First-principles data

According to DFT-PBEsol, a neutral La monovacancy in hexagonal La2Al2I [P63/mmc, #194] (40 atoms/cell) has a DOS within ~0.4 eV of E_F of 0.533 states/eV per atom.
At the DFT-PBE level, As substituting for C (site 1 of 2) in CSi3 [P3m1] (1 in 8) shows a DOS within ~0.4 eV of E_F of 0.160 states/eV per atom.
According to DFT-PBEsol, a neutral Hf monovacancy in rhombohedral HfZrCN [R3m, #160] (28 atoms/cell) has a DOS within ~0.4 eV of E_F of 0.177 states/eV per atom.
According to TPSS, a neutral Rb monovacancy in tetragonal RbCu4S3 [P4/mmm, #123] (32 atoms/cell) (remark: doubtful) has a DOS within ~0.4 eV of E_F of 0.494 states/eV per atom.
At the DFT-PBE level, Al3Co [Pm-3m] shows a DOS within ~0.4 eV of E_F of 0.378 states/eV per atom.
At the DFT-PBEsol level, rhombohedral SnC [R3m, #160] shows a DOS within ~0.4 eV of E_F of 0.087 states/eV per atom.
At the r²SCAN+D3(BJ) level, a neutral Nb vacancy in NbTiS4 [P-6m2] (24-atom cell) shows a DOS within ~0.4 eV of E_F of 0.433 states/eV per atom.
According to DFT-PBEsol, tetragonal SrCo2P2 [I4/mmm, #139] has a DOS within ~0.4 eV of E_F of 0.702 states/eV per atom, a degree of spin polarisation around E_F of 15.27 % and a largest local magnetic moment (spin contribution) of 0.329 μB.
According to LDA (VWN), cubic KBa [Pm-3m, #221] has a DOS within ~0.4 eV of E_F of 1.454 states/eV per atom.
According to rev-vdW-DF2, a neutral Ta-on-Nb antisite defect in hexagonal ordered Ta0.5Nb0.5N [P-6m2, #187] (36 atoms/cell) has a DOS within ~0.4 eV of E_F of 0.084 states/eV per atom.
According to DFT (LDA), a 2D slab of NbS2 has a DOS within ~0.4 eV of E_F of 0.498 states/eV per atom.
According to DFT-PBEsol, a neutral Ta vacancy (site 3 of 3) in Ta2NbN3 [Pmm2] (24-atom cell) has a DOS within ~0.4 eV of E_F of 0.263 states/eV per atom.
At the DFT-PBEsol level, tetragonal CuZr2Sb3 [P-4m2, #115] shows a DOS within ~0.4 eV of E_F of 0.591 states/eV per atom.
At the DFT-r2SCAN level, FeB-type TiSi [Pnma] shows a DOS within ~0.4 eV of E_F of 0.373 states/eV per atom.
According to DFT-PBEsol, a neutral C vacancy (next to 6 Ta) in Ta3WC2 [P3m1] (24-atom cell) has a DOS within ~0.4 eV of E_F of 0.466 states/eV per atom.
At the DFT-PBEsol level, a neutral H interstitial in HfZrN2 [P-6m2] (36-atom cell) shows a DOS within ~0.4 eV of E_F of 0.234 states/eV per atom.